r2SCAN+rVV10 predicts that the band of the Mo-O stretch of O bonded to Mo and Si (mixed with the Si-O stretch of O bonded to Mo and Si; one mode per cell) at the reacting site before the step O-MoCl4* + H2S → O-MoCl3(SH)* + HCl (earlier: MoCl5 binds at O-H and loses Cl as HCl) on hydroxylated α-cristobalite SiO2(101) (single silanols, 4.9 OH/nm²) (A_cell = 1.6 nm²) (remark: such values missed their lab check in r2SCAN+rVV10) has an ω_harm of 956 cm-1 and a harmonic freq. (deuterated, H → D) of 956 cm-1.